DFT results

We ran HSE06 on orthorhombic Rb2PtS2 (space group Immm) and found that its calculated electronic band gap is 2.40 eV.
When SrGeNb2O8 (space group C2/m) is calculated with DSH, the calculated electronic band gap is 7.35 eV.
When trigonal Pb2ZnI6 (space group P-31m) is calculated with evGW0@r2SCAN, the calculated electronic band gap is 3.68 eV.
When In2Ga2As3Sb (space group P3m1) (at 2 GPa) is calculated with optB88-vdW, the calculated electronic band gap is 0.00 eV.
We ran DD-RSH-CAM on trigonal InGa5As6 (space group P31m) (-3% uniaxial strain along [11-20]) and found that its calculated electronic band gap is 1.01 eV.
We ran HSE06 on Ag2In (space group C2/m) (on the lattice of Mg2In) and found that its calculated electronic band gap is 0.00 eV.
We ran HSE06 on orthorhombic Rb2Cu2HfS4 (space group C222) (+3% uniaxial strain along [001], other dimensions held) (remark: doubtful: the k-points may have missed a band edge, or a crossing of bands) and found that its calculated electronic band gap is 3.18 eV.
When trigonal HfSiCSn (space group P3m1) (on the lattice of GeSiCSn) is calculated with HSE06, the calculated electronic band gap is 0.00 eV.
We ran HSE06 on orthorhombic Ca2ThS4 (space group Cmmm) (-3% uniaxial strain along [001]) and found that its calculated electronic band gap is 3.29 eV.
When trigonal Mg2Hg3Zn3Se8 (space group P3m1) is calculated with B1WC, the calculated electronic band gap is 0.86 eV.
We ran mBJ on rhombohedral Sn4SSeTe2 (space group R3m) (+1.2% biaxial strain in the (11-20) plane) and found that its calculated electronic band gap is 0.37 eV.
We ran HSE06 on ZnGeSe2 (space group R3m) and found that its calculated electronic band gap is 1.62 eV.
We ran r²SCAN on tetragonal Ta3FeRh2 (space group P4/mmm) (on the lattice of Hf3FeRh2) and found that its calculated electronic band gap is 0.00 eV.
When tetragonal TaTiNb4Si4 (space group P4/m) (-0.5% biaxial strain in the (001) plane) is calculated with HSE03, the calculated electronic band gap is 0.00 eV.
We ran HSE06 on cubic NbV2 (space group Fd-3m) and found that its calculated electronic band gap is 0.00 eV.
We ran HSE06 on rhombohedral InBiTe2 (space group R3m) and found that its calculated electronic band gap is 0.61 eV.
When rhombohedral NaBiSSe (space group R3m) is calculated with M06-2X, the calculated electronic band gap is 4.42 eV.
When cubic Sr4Zr3PbO12 (space group Im-3m) (on the lattice of Ba4Zr3PbO12) is calculated with HSE06, the calculated electronic band gap is 3.89 eV.
We ran GGA-PBEsol on hexagonal LaCu2Si3 (space group P6/mmm) and found that its calculated electronic band gap is 0.00 eV.
When triclinic Na2TlBiI3Br3 (space group P1) is calculated with PBEsol+D3(BJ), the calculated electronic band gap is 2.35 eV.
When rhombohedral InAl4P2N3 (space group R3m) is calculated with MGGAC (remark: doubtful: so small a gap may close between the k-points), the calculated electronic band gap is 0.07 eV.
We ran HSE06 on triclinic ZnIn2S2TeSe (space group P1) and found that its calculated electronic band gap is 1.87 eV.
We ran SG4 on rhombohedral CsN3 (space group R-3m) and found that its calculated electronic band gap is 4.15 eV.
We ran N12-SX on omega-Mo and found that its calculated electronic band gap is 0.00 eV. As measured, Mo (phase not stated) has a band gap of 0 eV (a metal, no gap).